DFT results

Compound, Space group, Functional, Result
Ti-Ag-Au compound TiAg3Au12, "P4/mmm, No. 123", r2SCAN, shortest Au–Au distance 2.87 Å; distance between the nearest titanium and gold atoms 2.87 Å; distance between the nearest silver and gold atoms 2.91 Å
C20H8F12N2O8Ru2, "P-1, No. 2", r²SCAN+rVV10, distance between the nearest hydrogen and carbon atoms 1.08 Å; distance between the nearest carbon and oxygen atoms 1.25 Å; distance between the nearest carbon and fluorine atoms 1.33 Å; distance between the nearest nitrogen and carbon atoms 1.35 Å; distance between the nearest ruthenium and oxygen atoms 2.06 Å
RbNa2TiF6 (rubidium sodium titanium fluoride), "Pnnm, No. 58", r²SCAN+U, distance between the nearest titanium and fluorine atoms 1.97 Å; distance between the nearest sodium and fluorine atoms 2.25 Å; distance between the nearest rubidium and fluorine atoms 2.55 Å
Fe-Co compound Fe4Co, "I4/m, No. 87", r2SCAN, distance between the nearest iron and cobalt atoms 2.44 Å
Zr2TiNi4As4 (zirconium titanium nickel arsenide), "Pm, No. 6", r2SCAN, distance between the nearest nickel and arsenic atoms 2.36 Å; distance between the nearest titanium and arsenic atoms 2.50 Å; distance between the nearest zirconium and nickel atoms 2.72 Å
Ca8Mn3N8, C2/m, r2SCAN, distance between the nearest manganese and nitrogen atoms 1.71 Å; distance between the nearest calcium and nitrogen atoms 2.37 Å
NiPt3Si4, P21/m, r2SCAN, distance between the nearest nickel and silicon atoms 2.32 Å; distance between the nearest platinum and silicon atoms 2.36 Å
C7H5BrO2, "P21/c, No. 14", r²SCAN+rVV10, distance between the nearest hydrogen and oxygen atoms 0.98 Å; distance between the nearest carbon and hydrogen atoms 1.08 Å; distance between the nearest carbon and oxygen atoms 1.22 Å; shortest C–C distance 1.39 Å; distance between the nearest carbon and bromine atoms 1.90 Å
NaLiTl2F8 (sodium lithium thallium fluoride), "P2/m, No. 10", r2SCAN, distance between the nearest lithium and fluorine atoms 1.91 Å; distance between the nearest thallium and fluorine atoms 2.20 Å; distance between the nearest sodium and fluorine atoms 2.34 Å
CaSn2S3, I4/mmm, r2SCAN, distance between the nearest calcium and sulfur atoms 2.83 Å; distance between the nearest tin and sulfur atoms 2.86 Å
M'-type TaErO4, -, r2SCAN, distance between the nearest tantalum and oxygen atoms 1.87 Å; distance between the nearest erbium and oxygen atoms 2.26 Å
KPa2S5 (potassium protactinium sulfide), "Immm, No. 71", r²SCAN+rVV10, distance between the nearest protactinium and sulfur atoms 2.62 Å; distance between the nearest potassium and sulfur atoms 3.41 Å
La-Pt-Bi compound La3Pt3Bi4, "I-43d, No. 220", r²SCAN+rVV10, distance between the nearest platinum and bismuth atoms 2.85 Å; distance between the nearest lanthanum and platinum atoms 3.11 Å
K3La2TbSe6 (potassium lanthanum terbium selenide), "C2/m, No. 12", r²SCAN+rVV10, distance between the nearest terbium and selenium atoms 2.91 Å; distance between the nearest lanthanum and selenium atoms 3.01 Å; distance between the nearest potassium and selenium atoms 3.28 Å
Ba4AsI2Cl, "P2/m, No. 10", r²SCAN+rVV10, distance between the nearest barium and arsenic atoms 3.17 Å; distance between the nearest barium and chlorine atoms 3.23 Å; distance between the nearest barium and iodine atoms 3.51 Å
BaKOF, "R3m, No. 160", r2SCAN, distance between the nearest barium and oxygen atoms 2.55 Å; distance between the nearest potassium and fluorine atoms 2.77 Å